When YZr2Au4Zn (R-3m) is calculated with MACE-MPA-0 (machine-learned potential) (remark: without LO-TO splitting), the highest phonon wavenumber at q = 0 (without LO–TO splitting) is 173 1/cm. We ran DFT-PBEsol on LaV2 (P6/mmm) (remark: not the ground state; doubtful) and found that its DOS within ~0.2 eV of EF is 1.609 states/eV per atom and its mean Fermi speed is 2.633 10⁵ m/s.